Calculated properties

DFT (PBEsol) predicts that epsilon-tantalum nitride in P-62m, no. 189 (uniaxial strain ε = -0.8% along [0001]) has a mean transverse strain ε_trans of 0.178 %.

DFT-LDA predicts that Zr2V3N5 in R-3m (-0.75% uniaxial strain along [0001]) has a theoretical energy gap of 0.00 eV.

rev-vdW-DF2 predicts that Mo2 Se2 Te6 W1 Zr1 in Pm, no. 6 has a density of states within about 0.4 eV of the Fermi energy of 0.440 states/eV per atom.

DFT (PBE) gives Al5 Mo3 Ru3 in Cm, no. 8 ((001)-plane biaxial strain: +2.4%, cell clamped out of plane) a density of states within about 0.4 eV of the Fermi energy of 0.766 states/eV per atom.